Calculated properties

MgScSe2 (No. 164), Cl_Se (next to 3 Mg and 3 Sc), 1 in 18
functional: r2SCAN+D3(BJ)-ATM+SOC
DOS near E_F (about ±0.4 eV): 0.390 states/eV per atom